CoIn2 in I4/mcm by SevenNet-0 (machine-learned potential) -> elastic constant C44 17.21 GPa, Poisson's ratio (Voigt–Reuss–Hill average) 0.357, longitudinal sound speed in the polycrystalline material 3.177 km/s, polycrystalline transverse sound velocity 1.499 km/s, Debye temperature (elastic) 187.8 K
trigonal Rb2YScS4 (rubidium yttrium scandium sulfide) in P-3m1 by DFT-PBEsol -> shear modulus (VRH average) 29.69 GPa, modulus of elasticity (Hill average) 74.02 GPa, elastic constant C11 88.53 GPa, elastic constant C12 30.49 GPa, elastic constant C13 26.98 GPa